First-principles data

We ran PET-OMAD-S (machine-learned potential) on ordered K0.5Li0.5HS [P-4m2] (external pressure of 4 GPa) and found that its atomic volume is 15.9 Å^3/atom. When TiMoSeS [P3m1] (+1.5% [11-20] uniaxial strain) is calculated with DFT (PBEsol), the atomic volume is 15.3 Å^3/atom. We ran vdW-DF on Ca2ScNbO6 [P4/mmm] (external pressure of 1.5 GPa) and found that its atomic volume is 13.3 Å^3/atom. We ran DFT (PBEsol) on Ba2HfZrO6 [P4/mmm] (-0.8% biaxial strain in the (110) plane) and found that its atomic volume is 14.3 Å^3/atom.